Compound & Space group & Case & Method & Remark & Result \\
\hline
CuCl2(001) & - & top Cu atom (originally bonded to 4 Cl) carrying 2 dmae (the surface has 2 Cl fewer; dmae = 2-dimethylaminoethoxide), 1.67 nm² cell & r2SCAN+rVV10 & a ligand is more a radical than an anion; a lower magnetic state may exist; a state may be metastable; its electronic state is in doubt & atoms-in-molecules (AIM) Bader charge of Cu 1.09 e; total net charge on the ligands (Bader) -0.75 e; outward atomic displacement of Cu 0.01 Å; d$_{min}$(Cu–surface) 2.30 Å; number of surface bonds retained by the Cu atom 2 \\
zincblende gallium monophosphide & F$\bar{4}$3m & Cu substituting for Ga (CuGa) & r²SCAN & this charge state isn't settled & net atomic charge of Cu from Bader analysis, defect charge state 0 0.36 e \\
Cu(111) with one atom added on the surface & - & added Cu atom (originally bonded to 3 Cu) carrying 2 hfac, periodic surface cell, 1.37 nm² in area & r2SCAN+rVV10 & a state may be metastable; crowded by its periodic images & atoms-in-molecules (AIM) Bader charge of Cu 0.72 e; total net charge on the ligands (Bader) -1.68 e; outward atomic displacement of Cu 0.16 Å; d$_{min}$(Cu–surface) 2.42 Å; number of surface bonds retained by the Cu atom 3 \\
baddeleyite (zirconium(IV) oxide) & - & Cu substituting for Zr (CuZr) & r²SCAN & - & net atomic charge of Cu from Bader analysis, defect charge state +3 1.33 e; net atomic charge of Cu from Bader analysis, defect charge state +2 1.37 e; net atomic charge of Cu from Bader analysis, defect charge state +1 1.33 e; net atomic charge of Cu from Bader analysis, defect charge state -2 1.21 e; net atomic charge of Cu from Bader analysis, defect charge state -3 0.79 e \\
zinc blende boron nitride & - & boron-site copper & r²SCAN & - & net atomic charge of Cu from Bader analysis, defect charge state +1 1.09 e; net atomic charge of Cu from Bader analysis, defect charge state 0 1.05 e; net atomic charge of Cu from Bader analysis, defect charge state -1 0.91 e; net atomic charge of Cu from Bader analysis, defect charge state -2 0.64 e \\
(110) CuCl surface & - & top Cu atom (originally bonded to 3 Cl) carrying 1 NH2 (the surface has 1 Cl fewer), periodic surface cell, 1.60 nm² in area & r2SCAN+rVV10 & the whole slab distorted, so it may not be the real surface & atoms-in-molecules (AIM) Bader charge of Cu 0.58 e; total net charge on the ligands (Bader) -0.43 e; outward atomic displacement of Cu 0.56 Å; d$_{min}$(Cu–surface) 2.15 Å; number of surface bonds retained by the Cu atom 1 \\
cubic perovskite strontium titanium trioxide & - & Cu substituting for Ti (CuTi) & r²SCAN & - & net atomic charge of Cu from Bader analysis, defect charge state -1 1.49 e; net atomic charge of Cu from Bader analysis, defect charge state -2 1.27 e; net atomic charge of Cu from Bader analysis, defect charge state -3 0.94 e \\
rutile titanium(IV) oxide & P4$_{2}$/mnm & Cu at an interstitial site ($\mathrm{Cu_{i}}$) & r²SCAN & this charge state isn't settled & net atomic charge of Cu from Bader analysis, defect charge state +3 1.40 e \\
(110) CuI surface & - & top Cu atom (originally bonded to 3 I), periodic surface cell, 1.52 nm² in area & r2SCAN+rVV10 & - & atoms-in-molecules (AIM) Bader charge of Cu 0.36 e; d$_{min}$(Cu–surface) 2.52 Å \\
CdI2-type hafnium(IV) sulfide & - & Cu at an interstitial site ($\mathrm{Cu_{i}}$) & r2SCAN+rVV10 & - & net atomic charge of Cu from Bader analysis, defect charge state +1 0.58 e \\
sinoite (disilicon dinitride oxide) & - & Cu substituting for Si (CuSi) & r²SCAN & - & net atomic charge of Cu from Bader analysis, defect charge state +1 1.26 e; net atomic charge of Cu from Bader analysis, defect charge state 0 1.29 e; net atomic charge of Cu from Bader analysis, defect charge state -1 1.25 e; net atomic charge of Cu from Bader analysis, defect charge state -2 1.09 e; net atomic charge of Cu from Bader analysis, defect charge state -3 0.67 e \\
wurtzite GaN & P63mc & Cu on Ga's site & r²SCAN & - & net atomic charge of Cu from Bader analysis, defect charge state +1 1.10 e; net atomic charge of Cu from Bader analysis, defect charge state 0 1.05 e; net atomic charge of Cu from Bader analysis, defect charge state -1 0.92 e; net atomic charge of Cu from Bader analysis, defect charge state -2 0.59 e \\
As2Se3 & C2/m & interstitial Cu & r2SCAN+rVV10 & - & net atomic charge of Cu from Bader analysis, defect charge state +1 0.40 e; net atomic charge of Cu from Bader analysis, defect charge state -1 0.37 e \\
magnesium aluminium oxide spinel & Fd$\bar{3}$m & Cu substituting for Al (CuAl) & r²SCAN & - & net atomic charge of Cu from Bader analysis, defect charge state +2 1.54 e; net atomic charge of Cu from Bader analysis, defect charge state +1 1.50 e; net atomic charge of Cu from Bader analysis, defect charge state 0 1.45 e; net atomic charge of Cu from Bader analysis, defect charge state -1 1.19 e; net atomic charge of Cu from Bader analysis, defect charge state -2 0.67 e \\
ordered PbZr$_{0.5}$Ti$_{0.5}$O$_{3}$ & R3m & Cu substituting for Ti (CuTi) & r²SCAN & this charge state isn't settled & net atomic charge of Cu from Bader analysis, defect charge state +1 1.49 e; net atomic charge of Cu from Bader analysis, defect charge state -1 1.50 e; net atomic charge of Cu from Bader analysis, defect charge state -2 1.26 e; net atomic charge of Cu from Bader analysis, defect charge state -3 0.72 e \\
clean CuO(111) slab & - & top Cu atom (originally bonded to 3 O) carrying 2 hfac (the surface has 2 H on its O atoms), periodic surface cell, 1.39 nm² in area & r2SCAN+rVV10 & a state may be metastable; crowded by its periodic images; r2SCAN+rVV10 distorts this crystal's cell & atoms-in-molecules (AIM) Bader charge of Cu 1.06 e; total net charge on the ligands (Bader) -1.61 e; outward atomic displacement of Cu 0.32 Å; d$_{min}$(Cu–surface) 1.93 Å; number of surface bonds retained by the Cu atom 2 \\